Calculated properties

When an O atom (of a hydroxyl; neighbours Zn at 2.12 Å (which has 4 O), Zn at 2.13 Å (4 O), In at 2.21 Å (6 O); H at 0.996 Å; 1.0 Å from the defect) at interstitial H (charge +1; as a hydroxyl; nearest metals Zn at 2.5 Å, In at 2.6 Å, Zn at 2.6 Å, In at 2.8 Å and In at 3.0 Å) in amorphous InGaZnO4 of low density (4.75 g/cm³) is calculated with r²SCAN (remark: not checked against measurements; a learned potential made the glass; without the cell's charged background, about 0.2 eV higher per unit of positive charge; with the core hole its sign may differ), the O 1s binding energy shift without final-state effects, relative to the O average in the defect-free film is 1.59 eV and the O 1s binding energy shift without final-state effects, relative to the same atom in the absence of the defect is 1.40 eV.